PET-MAD-S 1.6 (machine-learned potential) gives SrAg2PbS4 (space group I-42m) (+1.5% uniaxial strain along [100]) (remark: without LO-TO splitting) a highest zone-center phonon frequency of 309 cm-1.